Computed values

r2SCAN meta-GGA run on HfPdSi [Pnma], -3% biaxial strain in the (001) plane finished: energy relative to the unstrained cell = 32.31 meV/atom, mean in-plane stress, positive in tension = -11.12 GPa
HSE06 hybrid DFT run on RuIr₃ [Pm3̄m], on the lattice of FeIr3 (remark: doubtful) finished: mean Fermi velocity = 8.982 10⁵ m/s
BEEF-vdW run on Zr₂TaNbGe₂ [Immm] (remark: doubtful: it includes the strain energy of another functional's geometry) finished: formation energy = -0.64 eV per atom
HSE06 hybrid DFT run on Cu₂InBSe₄ [Aem2] (remark: doubtful: it includes the strain energy of another functional's geometry) finished: energy relative to the I-4 order = 36.92 meV/atom
PET-OMAD-S (machine-learned potential) run on Ga₂GeO₅ [Pnnm], at 10 GPa finished: volume = 11.5 Å³ per atom
r2SCAN meta-GGA run on Ru₂CoAgAl₆ [Amm2], at 10 GPa finished: lattice constant a = 4.315 Å, lattice constant b = 4.318 Å, lattice constant c = 13.97 Å, density = 6.771 g/cm³, mean distance to the nearest neighbour = 2.504 Å, shortest distance from Ag to its first shell of neighbours = 2.534 Å
PBEsol+DMFT run on Ni2BrCl3 [P-1], P-1 order with 50% unlike pairs finished: largest lasting moment of a d shell in the paramagnet = 1.832 μB, largest instantaneous moment of a d shell = 1.876 μB
DFT (PBEsol) run on ErAsO₄ [I4₁/a], on the lattice of GdAsO4 finished: net magnetic moment = 0.50 μB per atom
AM05 run on GeTiO₃ [P4mm], at 16 GPa (remark: doubtful) finished: mean electron effective mass = 0.86 electron masses
r2SCAN meta-GGA run on MoRu₄Co₃ [Cmm2] finished: density of states within about 0.2 eV of the Fermi level = 0.987 states/eV per atom, spin polarisation near the Fermi level = -6.17 %, largest spin moment on one atom = 1.459 μB
DFT (PBEsol) run on Pd₅Si₂ [C2/c] finished: volume = 14.4 Å³ per atom
PET-OMat-S (machine-learned potential) run on UBiTe [P4/nmm], +3% biaxial strain in the (001) plane finished: energy relative to the unstrained cell = 18.44 meV/atom, mean in-plane stress, positive in tension = 3.125 GPa
r2SCAN meta-GGA run on ScIrFeB2 [I-4m2] finished: transverse speed of sound in a polycrystal = 3.558 km/s, elastic Debye temperature = 523.5 K
r2SCAN+D3(BJ) run on C4S6 [P21/c], at 3 GPa finished: longest distance from C to its first shell of neighbours = 1.753 Å, change in volume = -13.29 %
PET-OMat-S (machine-learned potential) run on FeCo₃Pt [P2₁/m], +0.75% biaxial strain in the (001) plane finished: volume = 12.2 Å³ per atom
HSE06 hybrid DFT run on Ti₂FeIr₂PdAl₂ [P4̄m2] finished: formation energy = -0.91 eV per atom
LDA (VWN) run on NbO [P6̄m2] finished: density of states within about 0.2 eV of the Fermi level = 0.536 states/eV per atom, mean Fermi velocity = 6.081 10⁵ m/s
PET-MAD-S 1.6 (machine-learned potential) run on Pt₅LiAg₂ [I4/mmm] finished: elastic constant C44 = 63.49 GPa, Poisson's ratio (Hill average) = 0.351, longitudinal speed of sound in a polycrystal = 3.726 km/s, transverse speed of sound in a polycrystal = 1.784 km/s, elastic Debye temperature = 240.6 K
r2SCAN meta-GGA run on C₁₀Br₂₂ [P1̄], -0.8% biaxial strain in the (100) plane finished: density of states within about 0.4 eV of the Fermi level = 0.161 states/eV per atom
r2SCAN meta-GGA run on In₂Al₃As₄Sb [I4̄m2] finished: volume = 26.3 Å³ per atom
AK13 run on akimotoite (MgSiO₃) [R3̄], -3% uniaxial strain along [1-100] (remark: doubtful) finished: hole mass (harmonic mean over directions) = 1.862 m_e
DFT (PBEsol) run on Ni₄In₃Sn₂Sb [P3m1] finished: density of states within about 0.2 eV of the Fermi level = 0.378 states/eV per atom
DFT (PBEsol) run on Au₂Sn₃Pb [P4̄m2] finished: energy relative to the Pn-3m order = -4.886 meV/atom
DFT (PBEsol) run on La₂PdCuO₆ [R3̄] finished: formation energy = -2.04 eV per atom